Formula & System & Theory & Remark & Average Mo-F bonding distance, added atoms to substrate atoms [Å] \\
\hline
bcc Mo(100) with one adsorbed F atom per cell & 159 Å² surface cell & r²SCAN & the bare face reconstructs in this cell & 2.13 \\